compound	space group	case	theory	remark	result
cubic ordered Ga₀.₈₇₅Al₀.₁₂₅As	F4̄3m	H_As center, an ordered alloy, on the 16e site with 4 Ga neighbours at a mean 2.46 Å	r²SCAN	-	nearest-neighbor H-Ga distance (charge state +2) 1.59 Å; off-center distance of the H dopant, charge state +2 0.76 Å; nearest-neighbor H-Ga distance (charge state 0) 1.58 Å; off-center distance of the H dopant, charge state 0 0.98 Å; nearest-neighbor H-Ga distance (charge state -2) 1.57 Å; off-center distance of the H dopant, charge state -2 1.19 Å
non-crystalline Ga-Zn oxide of metal composition Ga:Zn = 5:1	-	O atom (neighbours Ga at 1.83 Å (which has 4 O), Ga at 1.90 Å (4 O), Zn at 1.95 Å (4 O)), defect-free, quenched sample 7	LAK ΔSCF on r2SCAN geometries	not checked against measurements; a learned potential made the glass	O 1s chemical shift in binding energy, referenced to the average of all O sites in the defect-free film -0.18 eV
rutile (titanium dioxide)	-	Cr_Ti center, charge 0, spin 1, about C2 symmetry, nucleus: O with 2 Ti at 1.93 to 1.96 Å and 1 Cr at 1.94 Å, 1.94 Å from the atom with the most spin, mean of 2 alike	HSE06	-	isotropic hyperfine interaction with the oxygen-17 nucleus 2.29 MHz; anisotropic part b of the ¹⁷O hyperfine interaction (A∥ = a_iso + 2b) 1.98 MHz; ¹⁷O quadrupolar coupling constant C_Q -2.65 MHz; η_EFG 0.89; N↑ − N↓ in the atom's Voronoi cell 0.010 electrons; atomic s spin population ρ_s (PAW sphere) -0.001 electrons
the gas-phase silylation HfF4 + SiHCl3 → Hf(SiCl3)F3 + HF	-	-	ωB97X-D3(BJ)	-	R_Hf–F (reacting bond in reactant 1) 1.90 Å; Mayer bond index for the Hf-F bond that reacts in the first reactant 0.98; Hirshfeld partial charge on the Hf atom of the first reactant 1.07 e; reacting H-Si bond distance in reactant 2 1.47 Å; MBO(H–Si) for the reacting bond in the second reactant 0.94
gaseous MgPh2	-	name: diphenylmagnesium	binary-encounter-Bethe (BEB) theory on Hartree-Fock orbitals with an ωB97M-V threshold	not checked against measurements	Maxwellian-averaged ionization rate coefficient at an electron temperature of 2 eV 1.5e-15 m³/s; Maxwellian-averaged ionization rate coefficient at an electron temperature of 3 eV 9.7e-15 m³/s; Maxwellian-averaged ionization rate coefficient at an electron temperature of 5 eV 5.1e-14 m³/s; Maxwellian-averaged ionization rate coefficient at an electron temperature of 10 eV 2.3e-13 m³/s
clean Al(111)	-	reaction F* + BF2* → BF3 (ligand's removal by a reducing agent's fragment; following BF3 → BF2* + F*; the grafted B is bonded to one Al of the surface), 1.10 nm² cell	r2SCAN+rVV10	not checked against measurements; includes a rearrangement after desorption	desorption energy of the gaseous product -0.12 eV
Si₂H₆* → SiH₃SiH₂* + H* on Mo(110) precovered with 7.1 F/nm²	-	1.12 nm² cell	optB88-vdW//rev-vdW-DF2	the same calculation in rev-vdW-DF2 missed its lab check on clean surfaces' barriers; the layer rearranges into a higher form than its reference, and a lower one may exist	E_TS − E(gas-phase reactant) -2.95 eV
amorphous In-Ga oxide (In:Ga = 3:1)	-	Ga atom (bonded to 5 O; to 4 O without the defect; 3.78 Å from the defect) at an O vacancy holding one H (charge +1; as H on metal; the missing O was bonded to 3 In and 1 Ga; nearest metals In at 2.0 Å, In at 2.4 Å, Ga at 2.5 Å, In at 2.6 Å and In at 2.8 Å)	r²SCAN	not checked against measurements; a learned potential made the glass; includes a lasting rearrangement of the glass; without the cell's charged background, about 0.2 eV higher per unit of positive charge; with the core hole its sign may differ	initial-state Ga 1s core-level binding energy shift relative to the Ga average in the defect-free film -0.29 eV; ΔE_B(Ga 1s, initial state) with respect to the same site in the defect-free cell 0.12 eV
cubic iridium	Fm3̄m	cleavage through a sheet of interstitial F in the (111) plane, 3.91 F per nm² or 1 per 4 primitive cells of the plane, neutral cell, cut between atomic planes 2.22 Å apart	PBEsol on rescaled r2SCAN geometries	not checked against measurements; may be of another magnetic state	change in the work of rigid separation from the pure host value, per fluorine atom -5.07 eV; rigid-block cohesive strength estimated at the separation of maximum traction in r2SCAN 17.7 GPa; peak traction change Δσ_max/σ_max,0 relative to the pure crystal (estimated at the r²SCAN peak opening) -60.5 %
aqueous conversion of [WO(H3SiO4)(OH)2(H2O)2] (distorted octahedral, doublet, ligand bound by 1 O, protonated at O ×3) to [WO(H3SiO4)(OH)2(H2O)] (trigonal bipyramidal, doublet, ligand bound by 1 O, protonated at O ×3)	-	balanced by liquid water; ligand, in any protonation state: silicate	LC-ωPBE-D3(BJ)/SMD//B3LYP-D4 with no outer waters	not checked against measurements	standard free energy change ΔG° at 25 °C -10.4 kJ/mol
an extra S atom in amorphous Ti35Al15N50	-	mean over cells	r²SCAN	not checked against measurements; a site's energy may be too low, if the glass itself settled; a most stable site has a host atom moved to another place, and a lower one may have been missed; the glass itself settled at a site, which makes this unsure; a learned potential made the glass	zero-point correction to the solution energy at the most stable site (from triplet S2 gas) 0.03 eV
MoCl₅/α-cristobalite SiO₂(101) with 4.9 F nm⁻²	-	coverage 0.61 per nm², intact	ωB97M-V//r2SCAN+rVV10	not checked against measurements	adsorption energy E_ads (negative = exothermic) -0.56 eV
C adatom over second-layer C, dangling bond backed by three Si, near the SiO₂ interface on polar 4H-SiC	-	0.5 Å into the amorphous SiO2 from interface 1, the Si face, (0001), of 4H-SiC against SiO2, total charge 0, reaction: C• + HF → C-F + H	RPBE	one path at one site in one model; the released atom ends up bonded, not free; an end point may not be fully relaxed; not checked against measurements	E_FS − E(DB⁰) − E(HF, gas) 0.02 eV
H-covered Si(001)-2×1	-	reaction CH3(g) + H* → CH4(g) (abstraction by a radical) at a surface Ge atom next to Ge, 2.36 nm² cell	transition-state theory on RPBE//r2SCAN+rVV10	r2SCAN+rVV10 missed its lab check on barriers	base-10 logarithm of the forward reaction rate (s⁻¹ per vacant site) for the gaseous reactant at 1 Torr and 400 °C 3.7; base-10 logarithm of the forward reaction rate (s⁻¹ per vacant site) for the gaseous reactant at 1 Torr and 600 °C 4.0; base-10 logarithm of the forward reaction rate (s⁻¹ per vacant site) for the gaseous reactant at 1 Torr and 800 °C 4.2; base-10 logarithm of the forward reaction rate (s⁻¹ per vacant site) for the gaseous reactant at 1 Torr and 1000 °C 4.4
amorphous SiO2 on amorphous InGaZnO4 (model 2)	-	In atom (bonded to 4 O at 2.07 to 2.25 Å and 1 N at 2.09 Å; bonded to the added N; 1.6 Å into the amorphous InGaZnO4 from the interface) at an O vacancy with 2 N in place of 2 O beside it (charge 0; 1.3 Å into the amorphous InGaZnO4 from the interface) in a stack	r2SCAN ΔSCF on HSE06 geometries	atoms' shifts narrowly missed their lab check; one small model of the interface; includes a wider rearrangement of the stack; atoms move off their sites	ΔBE (In 3d, same atom, with defect minus without) 0.15 eV
sinoite (disilicon dinitride oxide)	-	Al_Si-Al_Si, in its lowest form at each charge	HSEsol	the supercell may bias an open shell's anisotropy; not checked against measurements	lowest eigenvalue of the elastic dipole tensor in charge state -1, with the Fermi level at the VBM (positive for lattice expansion) 8.0 eV; intermediate principal value of the elastic dipole tensor (positive = expansive) for charge state -1, Fermi level at the VBM 14.7 eV; largest elastic dipole eigenvalue at charge -1, Fermi energy at the valence-band maximum (positive if the lattice expands) 17.8 eV
wurtzite AlN	P63mc	Zn on Al's site next to Zr on Al's site, charge +1, spin 1/2, about Cs symmetry, nucleus: N with 3 Al at 1.90 Å and 1 Zn at 2.18 Å, with the most spin	HSE06	-	¹⁴N Fermi contact hyperfine constant 16.7 MHz; nitrogen-14 anisotropic hyperfine parameter (A∥ − a)/2 29.2 MHz; C_Q(¹⁴N) 5.44 MHz; η_EFG 0.00; N↑ − N↓ in the atom's Voronoi cell 0.609 electrons; atomic s spin population ρ_s (PAW sphere) 0.014 electrons
amorphous InGaZnO₄ slab bearing 6.9 OH per square nanometer of surface	-	band of the rock of SiH2 bonded to N and O (one mode per cell) at the reacting site before the step O-H* + O-SiH2(NEt2)* → (O)2SiH2* + HNEt2 (earlier: SiH2(NEt2)2 binds at O-H and loses NEt2 as HNEt2), 1.2 nm² cell	r2SCAN+rVV10	one small patch, and a learned potential made the glass	participation of the named motion in the band 56 %
GaP:Al (F-43m, N_Al = 7.7×10²⁰ cm⁻³, 3.12% of Ga sites)	-	periodic array of neutral dopants, at the undoped r2SCAN lattice, no spin-orbit coupling	LAK on r2SCAN geometries	the same calculation in HSE06 missed its lab check	calculated change in the gap between the host-like VBM and CBM on doping 0.006 eV
tetragonal tantalum arsenide	I4₁md	free-standing 1.17 nm thick (001) film, 8 atomic layers, unlike faces with the top one Ta-terminated, with 8.4 F atoms/nm² adsorbed in an ordered layer on the top face, 300 K, current along the less conductive in-plane <100> axis	PBEsol + non-self-consistent spin-orbit coupling on rescaled r2SCAN geometries	not checked against measurements	width-normalized ballistic conductance 4.18 G₀/nm; ballistic Landauer conductance per cross-sectional area G/A 0.278 ×10¹⁵ S/m²; bulk-normalized ballistic conductance per area 8.43; relative conductivity σ/σ_bulk (constant-τ approximation, same τ for both) 6.98
*AlCl₃ → *AlCl₂ + *Cl on Ni₂Al₃(101̄1) (Al-terminated)	-	-	harmonic transition-state theory on rev-vdW-DF2	this method missed its lab check on barriers	log₁₀ of the forward rate constant k_f (s⁻¹) at 200 °C 8.0; log₁₀ of the forward rate constant k_f (s⁻¹) at 300 °C 8.9; log₁₀ of the forward rate constant k_f (s⁻¹) at 400 °C 9.5; log10 of the reverse rate constant in s⁻¹ at 300 °C, per site at unit coverages 9.2; log10 of the fraction of gas-phase collisions with the surface that lead to reaction at 300 °C 0.0
amorphous SiO₂ (densified) containing one interstitial Mo atom	-	charge +2, mean over cells' lowest sites	r²SCAN	the glass is a bond-switching model	electrons lost by Mo according to Bader charge analysis 1.50 e; total magnetic moment 4 μB
amorphous In-Ga oxide (In:Ga = 1:5)	-	Ga atom (bonded to 4 O at 1.82 to 1.95 Å), defect-free, quenched sample 8	r²SCAN	such values missed their lab check; a learned potential made the glass; the sign means little, as η is near 1	nuclear quadrupole coupling constant C_Q of ⁷¹Ga 22.7 MHz; quadrupolar asymmetry 0.91
polar orthorhombic (Pca21) Hf0.5Zr0.5O2 with Sc on 3.12% of the cation sites and F on 1.56% of the anion sites	-	stress-free, one quasi-random Zr16Hf15ScO63F cell	r²SCAN	-	ε_r^S (static, mean) 23.4; ε_11^S (static, a = long axis) 20.4; κ along b (static, fixed strain) 25.2; static k value along the polar c axis at fixed strain 24.6